Relaxed structures from a DFT study of the reaction Si-O + HBr → Si-Br + H-O of one molecule with one Si-O bond in borophosphosilicate glass with three B and two P to 14 Si (modelled as Si28B6P4O75)

They can include metastable forms, forms that only their symmetry keeps from distorting, and reference structures, such as a clean host or a free molecule. Many lattices were held, and may come from another functional. Learned potentials proposed many of the starting structures, and made any amorphous part.

A cell of the film after the reaction (6 B, 1 Br, 1 H, 75 O, 4 P and 28 Si atoms), relaxed in r2SCAN+rVV10:
115
Lattice="11.6022 -0.2262 0.2442 -0.2275 11.764 -0.137 0.246 -0.1383 11.7051" pbc="T T T"
O 1.101 9.793 0.04
O 8.434 1.583 0.239
Si 5.912 8.429 0.178
O 9.949 3.711 0.396
O 4.88 9.638 0.422
O 2.295 3.622 0.48
O 5.293 7.018 0.684
O 8.098 10.854 0.877
Si 9.254 0.409 0.98
O 7.271 8.659 1.021
Si 10.143 5.171 1.07
O 2.427 7.939 1.22
O 4.942 0.44 1.296
P 1.793 9.254 1.312
O 0.023 5.604 1.419
Si 4.362 10.665 1.533
O 4.234 4.803 1.632
B 7.911 9.711 1.603
P 2.865 4.058 1.742
O 2.741 10.448 1.697
Si 5.257 6.016 1.962
O 6.738 5.361 2.122
O 9.101 5.374 2.272
O 0.619 9.322 2.339
B 0.906 5.87 2.422
O 9.613 0.844 2.517
O 2.006 5.051 2.62
B 7.897 5.944 2.552
O 3.142 2.846 2.719
O 8.365 9.616 2.886
O 5.118 10.299 2.91
O 4.854 6.775 3.33
O 7.847 7.078 3.299
O 0.725 6.852 3.361
Si 0.197 8.364 3.607
Si 8.634 8.368 3.888
O 7.666 0.814 4.039
P 9.231 0.771 4.033
O 5.255 1.651 4.002
O 10.21 8.094 3.965
Si 3.955 2.606 4.116
O 4.513 4.104 4.416
Si 4.749 10.142 4.478
O 9.597 2.215 4.558
O 3.159 10.337 4.586
O 9.622 11.468 4.669
Si 4.99 7.104 4.899
O 0.855 9.05 4.89
Si 6.338 0.963 4.978
H 5.198 4.168 5.098
O 5.143 8.702 5.059
O 3.003 1.872 5.199
O 0.432 1.976 5.15
O 5.59 11.263 5.287
O 8.017 8.545 5.374
O 6.321 6.498 5.648
Si 1.912 10.045 5.58
O 10.842 4.117 5.745
O 3.64 6.647 5.676
Si 10.671 2.508 5.758
O 1.495 5.024 5.802
B 0.146 5.249 5.931
O 1.336 11.513 5.924
Si 1.673 1.36 5.978
O 6.607 1.85 6.323
Si 7.488 7.395 6.385
Si 2.793 5.629 6.578
O 11.306 6.2 6.746
O 8.791 6.44 6.797
O 2.46 9.214 6.849
O 10.133 2.08 7.206
Br 4.227 4.083 7.296
O 1.592 1.949 7.476
P 10.13 6.945 7.479
O 10.316 8.385 7.488
O 6.888 7.996 7.746
Si 6.644 1.526 7.93
O 2.244 6.241 7.964
O 5.459 0.486 8.237
O 8.073 0.883 8.277
Si 3.048 9.367 8.332
O 4.507 8.722 8.495
Si 9.554 1.448 8.565
O 3.073 10.958 8.604
O 6.442 2.793 8.927
O 10.097 6.28 8.918
Si 5.795 7.846 8.918
Si 1.918 2.34 9.016
O 10.394 0.216 9.156
O 1.775 3.927 9.173
O 5.406 6.3 9.151
Si 4.213 0.394 9.256
O 3.408 1.79 9.33
Si 2.035 5.499 9.415
O 2.043 8.688 9.405
O 0.477 10.777 9.631
O 9.584 2.606 9.706
O 0.864 1.629 10.011
B 4.662 5.523 9.999
O 0.711 6.085 10.099
Si 0.837 9.354 10.233
Si 11.494 0.124 10.334
O 3.352 5.812 10.273
Si 10.895 6.608 10.321
O 6.465 8.324 10.304
Si 6.257 3.236 10.494
O 11.138 8.187 10.502
O 5.213 4.43 10.572
O 4.707 0.032 10.747
O 7.691 3.712 11.087
Si 9.053 2.852 11.218
O 5.74 2.048 11.466
O 10.049 6.103 11.593
B 5.217 0.828 11.733
O 10.847 0.022 11.826
